First-principles data

| crystal | symmetry | theory | result |
|---|---|---|---|
| CsCo2S2 | I4/mmm | r²SCAN | ρ × λ (worst axis) 860 ×10⁻¹⁶ Ω m² |
| La4Ag3O4S4 | No. 121 | r²SCAN | imaginary part of the interband dielectric function at 3 eV 0.64; imaginary part of the interband dielectric function at 5 eV 6.3 |
| Ag2RuO4 | No. 12 | r²SCAN | Ag 4d PDOS at E_F (states/eV/Ag atom) 0.083; Ru 4d PDOS at E_F (states/eV/Ru atom) 0.80; O 2p PDOS at E_F (states/eV/O atom) 0.16 |
| Sr2Mg6Au3 | No. 189 | r²SCAN | volume 25.1 Å^3/atom |
| Ti4NbAl3 | P4/mmm | r²SCAN | imaginary part of the interband dielectric function at 0.5 eV 54; imaginary part of the interband dielectric function at 0.75 eV 39; imaginary part of the interband dielectric function at 1 eV 39; imaginary part of the interband dielectric function at 1.25 eV 43; imaginary part of the interband dielectric function at 1.5 eV 36; imaginary part of the interband dielectric function at 2 eV 31 |
| ScZrGa | Fmmm | r²SCAN | volume 20.7 Å^3/atom |
| Sc3CO2 | No. 71 | r²SCAN | DOS at the Fermi level 0.22 per eV per atom |
| LiPaVO5 | No. 15 | r²SCAN | Pa atomic magnetic moment μ(Pa) 0.07 μB; V atomic magnetic moment μ(V) 0.67 μB |